First-principles data

We ran LAK ΔSCF on r2SCAN geometries on an O atom (of a hydroxyl; neighbours In at 2.09 Å (which has 5 O), In at 2.14 Å (6 O), In at 2.52 Å (7 O); H at 0.996 Å; 1.0 Å from the defect) at interstitial H (charge +1; as a hydroxyl; nearest metals Zn at 2.5 Å, In at 2.6 Å, In at 2.6 Å, In at 2.7 Å and Ga at 2.9 Å) in low-density amorphous structure of InGaZnO<sub>4</sub> at 5.53 grams per cubic centimetre (remark: a learned potential made the glass; without the cell's charged background, about 0.2 eV higher per unit of positive charge) and found that its O 1s core-level shift (CLS) from the mean O binding energy in the pristine film is 1.11 eV.

We ran HSE06 ΔSCF on r2SCAN+rVV10 geometries on an O atom (in C2H6AlO3; bonded to O and C; accepting an H bond from O) of the adsorbed product of the step O-AlMe2* + O3 → O-AlMe(CH2-OOOH)* (earlier: AlMe3 monomer binds at O-H and loses Me as CH4) on α-cristobalite SiO2(101) with 4.9 single silanols per nm² (coverage 0.61 per nm²) (remark: not checked against measurements; the product may have lower forms) and found that its O 1s binding energy shift relative to O bonded to O in gas-phase O<sub>3</sub> is -2.49 eV.